Computed values

Q: What does r2SCAN+rVV10 give for triclinic C10H12O4N2 (space group #2)?
A: The G-modulus is 10.3 GPa, the Young's modulus (Y) is 26.9 GPa, the Poisson ratio is 0.30, the mass per unit volume is 1.57 g/cm³, the modulus of hydrostatic compression is 16.0 GPa and the universal anisotropy index (5G_V/GR + KV/KR − 6) is 13.

Task: estimate the r2SCAN meta-GGA result for cubic Ba2ZnIn (space group #225).
Answer: G-modulus 14.8 GPa, Young's modulus (Y) 36.7 GPa, Poisson ratio 0.24, mass per unit volume 5.15 g/cm³, modulus of hydrostatic compression 23.8 GPa and universal anisotropy index (5G_V/GR + KV/KR − 6) 0.54

Task: estimate the r2SCAN meta-GGA result for tetragonal CaYRh4Ge4 (space group #123).
Answer: G-modulus 67.3 GPa, Young's modulus (Y) 172 GPa, Poisson ratio 0.28, mass per unit volume 7.83 g/cm³, modulus of hydrostatic compression 128 GPa and universal anisotropy index (5G_V/GR + KV/KR − 6) 0.17

Task: estimate the r2SCAN meta-GGA result for tetragonal Ca3ZnON2 (space group #123).
Answer: G-modulus 56.4 GPa, Young's modulus (Y) 141 GPa, Poisson ratio 0.25, mass per unit volume 3.57 g/cm³, modulus of hydrostatic compression 94.5 GPa and universal anisotropy index (5G_V/GR + KV/KR − 6) 0.48